a collision-limit estimate on ωB97M-V//PBE0-D3(BJ) run on gas-phase reaction AsH3 → AsH2 + H (remark: not checked against measurements) finished: log10 of an upper bound on the high-pressure rate constant in s⁻¹ (200 °C) = -17.0, log10 of an upper bound on the high-pressure rate constant in s⁻¹ (300 °C) = -11.1, log10 of an upper bound on the high-pressure rate constant in s⁻¹ (400 °C) = -7.0